With GGA-PBEsol, we obtain for Fe substituting for Cu (16-fold site) in LuCu5 [F-43m] (1 in 20) (remark: doubtful: it includes the strain energy of another functional's geometry) a substitution energy E_sub of 1.18 eV.
Calculations on a slab model of the (001) surface of Mo1 Pt1 (~10 Å slab cut parallel to {10-10} of the hexagonal parent structure, with Ge occupying the outermost Pt sites) with LDA yield a mean nearest-neighbor separation of 2.706 Å, a distance between the outermost atomic planes of 7.933 Å and a distance from a substituted site to the nearest host atom in the film of 2.704 Å.
With r²SCAN, we obtain for a zinc-blende cadmium monoxide(110) slab (film 10.8 angstroms in thickness) (remark: doubtful: it includes the strain energy of another functional's geometry) a specific surface energy of 0.93 J/m². As measured, CdO (Fm-3m) has a mean surface energy of 0.5 J/m² (rough surface enthalpy from heat of dissolution of powder, heat of solution calorimetry).
With GGA-PBEsol, we obtain for an orthorhombic lanthanum lutetium oxide(001) slab (film 5.8 angstroms in thickness) a valence band maximum below the vacuum level of 5.34 eV.
With PET-OMat-S+D3(BJ) (machine-learned potential), we obtain for Si substituting for In (next to 1 In and 3 Se) in In2TeSe [P63mc] (1 in 16) a substitution energy E_sub of 1.34 eV.
Calculations on the (10-10) surface of wurtzite GaP [P63mc] (13.3 Å film) with GGA-PBEsol yield an EA of 3.96 eV. In experiments on GaP (F-43m), the electron affinity is 4 eV (300 K).
Calculations on a N6 Nb1 Ti5(100) slab [C2/m] (film 4.5 angstroms in thickness) with PET-MAD-S 1.6 (machine-learned potential) yield a specific surface energy of 3.11 J/m².
With GGA-PBE, we obtain for a substitutional Pb impurity at the Nb site (site 1 of 2) in C1 N2 Nb4 Ta2 [C2] (8.33% Pb substitution) an a-axis lattice constant of 5.412 Å, a b-axis length of 9.340 Å, a lattice parameter c of 4.967 Å, a mean dopant-site bond length (CN = 3) of 2.472 Å and a change in average atomic volume of 2.173 %.
With GGA-PBE, we obtain for the (110) surface of TaNbW3 [I4mm] (6.8 Å film) a specific surface energy of 3.01 J/m².
With LDA, we obtain for a 2D form of Cd1 Ge2 Sn1 Te2 [R3m] (1 ML) (remark: doubtful) a workfunction of 5.67 eV.
Calculations on an elemental silicon-II(001) slab (film 16.5 angstroms in thickness) with revPBE yield an electronic density of states near the Fermi level (within about 0.2 eV) of 0.367 states/eV per atom.
With MACE-MPA-0 (machine-learned potential), we obtain for Cd1 Mg1 O4 Zn2 [Amm2] a volume per atom of 14.1 Å³ per atom.
Calculations on Cd1 Mg1 O3 Zn1 [Cm] with r²SCAN yield an average distance from Zn to its 4 nearest neighbors of 2.001 Å.
Calculations on Cs2RbSn3I9 [P-3m1] with PBE+D3 (remark: doubtful: it includes the strain energy of another functional's geometry) yield a mixing energy relative to CsSnI3 and RbSnI3 in the Pm-3m structure of 0.063 meV per atom.
With r²SCAN+rVV10, we obtain for RbPb2AsBr2 [P-6m2] a C13 of 23.10 GPa, a C33 of 61.44 GPa, a C44 of 20.82 GPa, a VRH Poisson's ratio of 0.310, a polycrystalline P-wave velocity of 2.850 km s⁻¹ and an isotropic aggregate V_S of 1.494 km s⁻¹.
Calculations on a neutral Ge-on-Sn antisite in GeSnO4 [Cmmm] (24-atom cell, from the pure elements) with LDA yield an energy of formation of -0.23 eV.